DFT results

At the r2SCAN+rVV10 level, amorphous Si0.63Al0.28B0.09OxNy (N/(N+O) = 0.37) (remark: a learned potential made the glass) shows an electronic dielectric constant of 2.97 and a static dielectric constant of 6.56.

According to r2SCAN+rVV10, amorphous Si0.54P0.29Ba0.17O1.975 (remark: a learned potential made the glass) has an electronic dielectric constant of 2.39 and a static dielectric constant of 6.12.

According to r2SCAN+rVV10, amorphous Ta0.73Ti0.17Si0.1O2.365 (remark: a learned potential made the glass) has an electronic dielectric constant of 4.25 and a static dielectric constant of 20.3.

According to r2SCAN+rVV10, amorphous Si0.62Al0.26Li0.12O1.69 (remark: a learned potential made the glass) has an electronic dielectric constant of 2.32 and a static dielectric constant of 5.34.

At the r2SCAN+rVV10 level, amorphous Zn0.56Sn0.44O1.44 (remark: a learned potential made the glass) shows an electronic dielectric constant of 4.28 and a static dielectric constant of 14.3.

At the r2SCAN+rVV10 level, amorphous Hf0.42Al0.22La0.19Zr0.17Ox (remark: a learned potential made the glass) shows an electronic dielectric constant of 4.14 and a static dielectric constant of 20.1.

At the r2SCAN+rVV10 level, amorphous Zn31Al30In26Ga13 oxide (remark: a learned potential made the glass) shows an electronic dielectric constant of 3.68 and a static dielectric constant of 12.0.

According to r2SCAN+rVV10, amorphous Zn0.44Si0.3W0.2In0.06O1.73 (remark: a learned potential made the glass) has an electronic dielectric constant of 3.20 and a static dielectric constant of 9.84.

At the r2SCAN+rVV10 level, amorphous Si0.8B0.2OxNy (N/(N+O) = 0.8) (remark: a learned potential made the glass) shows an electronic dielectric constant of 3.74 and a static dielectric constant of 7.44.

According to r2SCAN+rVV10, amorphous Si64Ca23Zr13 oxynitride with 44% N (remark: a learned potential made the glass) has an electronic dielectric constant of 3.59 and a static dielectric constant of 11.5.

According to r2SCAN+rVV10, amorphous Hf0.42Te0.58O2 (remark: a learned potential made the glass) has an electronic dielectric constant of 4.22 and a static dielectric constant of 17.4.

According to r2SCAN+rVV10, amorphous Si0.75Zr0.25OxNy (N/(N+O) = 0.59) (remark: a learned potential made the glass) has an electronic dielectric constant of 4.07 and a static dielectric constant of 11.5.

At the r2SCAN+rVV10 level, amorphous As7Ge24Se40Te29 (remark: a learned potential made the glass) shows an electronic dielectric constant of 9.30 and a static dielectric constant of 14.2.

At the r2SCAN+rVV10 level, amorphous B0.56Si0.44O1.72 (remark: a learned potential made the glass) shows an electronic dielectric constant of 2.15 and a static dielectric constant of 3.64.

At the r2SCAN+rVV10 level, amorphous B0.45N0.29H0.26 (2.031 g/cc) (remark: a learned potential made the glass) shows an electronic dielectric constant of 4.53 and a static dielectric constant of 6.55.

At the r2SCAN+rVV10 level, amorphous Al54Si46 oxynitride with 49% N (remark: a learned potential made the glass) shows an electronic dielectric constant of 3.35 and a static dielectric constant of 8.36.

According to r2SCAN+rVV10, amorphous Si0.64Al0.36OxNy (N/(N+O) = 0.52) (remark: a learned potential made the glass) has an electronic dielectric constant of 3.36 and a static dielectric constant of 8.02.

According to r2SCAN+rVV10, amorphous Ga46In35Sn19 oxide (remark: a learned potential made the glass) has an electronic dielectric constant of 4.03 and a static dielectric constant of 13.4.

According to r2SCAN+rVV10, amorphous As16Ge11Te73 (remark: a learned potential made the glass) has an electronic dielectric constant of 17.0 and a static dielectric constant of 29.6.

According to r2SCAN+rVV10, amorphous Si52B29P19 oxide (remark: a learned potential made the glass) has an electronic dielectric constant of 2.21 and a static dielectric constant of 4.04.

According to r2SCAN+rVV10, amorphous B53Ca20Si18Al9 oxide (remark: a learned potential made the glass) has an electronic dielectric constant of 2.47 and a static dielectric constant of 5.97.

According to r2SCAN+rVV10, amorphous Si0.6B0.4OxNy (N/(N+O) = 0.46) (remark: a learned potential made the glass) has an electronic dielectric constant of 2.81 and a static dielectric constant of 4.98.

According to r2SCAN+rVV10, amorphous Nb0.35Si0.07Te0.58O2.175 (remark: a learned potential made the glass) has an electronic dielectric constant of 4.40 and a static dielectric constant of 23.9.

At the r2SCAN+rVV10 level, amorphous Ge41Sb7Se28S24 (remark: a learned potential made the glass) shows an electronic dielectric constant of 10.2 and a static dielectric constant of 23.5.